Computed values

When the reaction Hf(OtBu)4 → C16H35HfO4* + H* (by C-H scission; Hf(OtBu)4 = tetrakis(tert-butoxo)hafnium) at a full inhibitor layer of acetylacetone (enol) (bound by Hacac → C5H7O2* + ½ H2; 2.7 per nm²) on bare tungsten(110) (simulation cell cross-section 1.48 nm²) is calculated with r2SCAN+rVV10, the Bader charge of the reacting W atom at the transition state is 0.30 e, the Bader charge of the reacting C atom at the transition state is -0.25 e and the Bader charge of the reacting H atom at the transition state is -0.24 e.